Simulation summary

| Compound | System | Functional | Remark | NQCC C_Q for ¹⁷O [MHz] | Quadrupolar asymmetry |
|---|---|---|---|---|---|
| amorphous InGaZnO4 of low density (4.75 g/cm³) | O atom (bonded to 2 In and 1 Zn at 1.89 to 2.10 Å), defect-free, quenched sample 2 | DFT (r2SCAN) | such values missed their lab check; a learned potential made the glass | 2.97 | 0.62 |